Calculated properties

crystal  symmetry  theory  result  observed
PdRbCs₃I₂  R-3m  PBE  magnetic moment 0.00 μB per atom  -
GaPtRhUSi  P4/nmm  r²SCAN  largest atomic moment 2.35 μB; magnetisation 0.00 T; size of the spin polarisation at Fermi level 0.0 %; lead of parallel spins over the best other order -44 meV per magnetic atom  -
Tl₂SiCl₆  P-3m1  r²SCAN+rVV10  magnetic moment 0.00 μB per atom  -
RbCu2F7  Cmmm  r²SCAN  calculated least direct gap 1.56 eV  -
NiMg₃Y₃Si₂  P-62m  r²SCAN  volume 21.0 Å³ per atom  -
rhombohedral Bi₂Te₃  -  rev-vdW-DF2  formation energy -0.21 eV per atom  formation enthalpy -78.7 kJ/mol (hexagonal, 298 K)
CuKO  I4/mmm  HSE06  calculated least direct gap 2.92 eV  -
Sn₄Ir₄Ba₃  I-43m  r²SCAN  formation energy -0.55 eV per atom  -
NiMgTl₂Cl₆  P4/mmm  r²SCAN+rVV10  calculated band gap 2.04 eV  -
Co₃Na₃Ge₂O₁₀  C2/m  r²SCAN  bulk modulus 117 GPa  -
Ga₂PtBr₈  C2/m  r²SCAN+rVV10  density 4.72 g/cm³; energy above competing phases 14 meV/atom; cohesive energy 2.91 eV/atom  -
NaSrBiF6  P3  HSE06  calculated least direct gap 7.02 eV; density 5.69 g/cm³  -
CaSO₄  I4₁/a  HSE06  calculated band gap 8.21 eV  -
GaO₃H₃  Cc  r²SCAN+U+rVV10  magnetic moment 0.00 μB per atom  -
Sn₃Pt₂IrSc₃  P-62m  r²SCAN  formation energy -1.04 eV per atom  -
AlLi₃P₂  Ibam  r²SCAN with spin-orbit coupling  split-off energy of the valence edge in r2SCAN 0.052 eV; spin splitting at the valence edge in r2SCAN 0.000 meV; Rashba coefficient of the valence edge in r2SCAN 0.00 eV Å; spin splitting at the conduction edge in r2SCAN 0.000 meV; Rashba coefficient of the conduction edge in r2SCAN 0.00 eV Å  -